Computed values

Compound  System  Theory  Remark  Result
a free-standing (111) film of 8 cation layers cut from polar orthorhombic (Pca21) HfO2  polar axis c, bare  r2SCAN+rVV10  not checked against measurements  effective coordination number in cation layer 1 (counted from the polarization's positive face) 5.6; effective coordination number in cation layer 2 (counted from the polarization's positive face) 6.7; effective coordination number in cation layer 3 (counted from the polarization's positive face) 6.6; effective coordination number in cation layer 4 (counted from the polarization's positive face) 6.6; effective coordination number in cation layer 5 (counted from the polarization's positive face) 6.6; effective coordination number in cation layer 6 (counted from the polarization's positive face) 6.6
free-standing Hf0.5Zr0.5O2 slab (parent phase: antipolar orthorhombic Pbca, orientation: (211), cation layers: 5)  hkl relative to a 10.0 Å × 5.2 Å × 5.1 Å cell, alternating Hf and Zr cation planes, each surface covered with 4 H2O per 90 Å² cell  r2SCAN+rVV10  not checked against measurements; sensitive to the arrangement of H  effective coordination number in cation layer 1 (counted from the face with the higher vacuum level) 6.5; effective coordination number in cation layer 2 (counted from the face with the higher vacuum level) 6.8; effective coordination number in cation layer 3 (counted from the face with the higher vacuum level) 6.9; effective coordination number in cation layer 4 (counted from the face with the higher vacuum level) 6.8; effective coordination number in cation layer 5 (counted from the face with the higher vacuum level) 6.5
freestanding (-111)-oriented monoclinic ZrO2 (P21/c) thin film with a thickness of 3 cation layers  adsorbate density 4 H2O/44 Å² on each face  r2SCAN+rVV10  not checked against measurements; some molecules are loosely bound and turn easily; sensitive to the arrangement of H  effective coordination number in cation layer 1 (counted from the face with the higher vacuum level) 6.7; effective coordination number in cation layer 2 (counted from the face with the higher vacuum level) 6.8; effective coordination number in cation layer 3 (counted from the face with the higher vacuum level) 6.7
unsupported (001) thin film of brookite-phase TiO2 with 6 cation layers  ε_∥ = +2% (biaxial), both faces clean, (hkl) in the 9.2 × 5.4 × 5.1 Å setting  r2SCAN+rVV10  not checked against measurements  effective coordination number in cation layer 1 (counted from the surface, mean of both faces) 4.1; effective coordination number in cation layer 2 (counted from the surface, mean of both faces) 4.9; effective coordination number in cation layer 3 (counted from the surface, mean of both faces) 5.6